DFT results

With LAK on r2SCAN geometries, we obtain for an O atom (bonded to 3 In and 1 Ga; 3.24 Å from the defect) at an O vacancy holding one H (charge -1; as H on metal; the missing O was bonded to 2 In and 2 Ga; nearest metals Ga at 1.9 Å, In at 2.1 Å, In at 2.2 Å, Ga at 2.3 Å and Ga at 3.6 Å) in amorphous In-Ga-O with In:Ga = 1:1 (remark: such values missed their lab check; a learned potential made the glass; metals trap two of the electrons, and in HSE06 such forms are almost never as stable as charge +1) a ¹⁷O C_Q of -3.71 MHz.
Calculations on a Zn atom (bonded to 3 O and 1 H; to 4 O without the defect; 1.71 Å from the defect) at an O vacancy holding one H (charge -1; as H on metal; the missing O was bonded to 1 In, 1 Ga and 2 Zn; nearest metals Ga at 1.5 Å, Zn at 1.9 Å, In at 2.0 Å, Zn at 2.7 Å and Zn at 2.8 Å) in amorphous In-Ga-Zn oxide (In:Ga:Zn = 5:1:6) with LAK on r2SCAN geometries (remark: such values missed their lab check; a learned potential made the glass; it may ionize in a larger cell; metals trap two of the electrons, and in HSE06 such forms are almost never as stable as charge +1) yield a ⁶⁷Zn NQCC (C_Q) of 40.9 MHz.